Computed values

PBEsol on r2SCAN+rVV10 geometries run on a free-standing (-111) film of 3 cation layers cut from monoclinic (P21/c) Hf0.5Zr0.5O2, Hf and Zr in alternate planes, in-plane lattice relaxed, with areas as cut, bare (remark: not checked against measurements) finished: surface energy (mean of both faces) = 1.07 J/m², energy relative to the bulk monoclinic (P21/c) phase = 489.4 meV per cation, magnitude of the difference between its faces' vacuum levels = 0.00 eV
r2SCAN+rVV10 run on slab model of the antipolar orthorhombic Pbca ZrO2 (211) surface (free-standing, 3 cation layers), pristine surface, indexed using lattice parameters 10.1, 5.3 and 5.1 Å (remark: not checked against measurements) finished: surface energy (mean of both faces) = 1.48 J/m², energy relative to the bulk monoclinic (P21/c) phase = 723.4 meV per cation, energy of the crystal that it was cut from relative to the bulk monoclinic (P21/c) phase = 21.0 meV per cation, magnitude of the difference between its faces' vacuum levels = 0.00 eV
HSE06 on r2SCAN+rVV10 geometries run on isolated slab with 8 metal-atom layers built from bulk ferroelectric Pca21 HfO2 in the (010) orientation, polar axis: c, adsorbed H2O: 2 per face, cell area: 26 Å² (remark: the same calculation in r2SCAN+rVV10 missed its lab check) finished: surface energy (mean of both faces, relative to the crystal and free H2O at 0 K) = -0.07 J/m², energy change from the bare film (per H2O taken up, negative if favorable) = -1.643 eV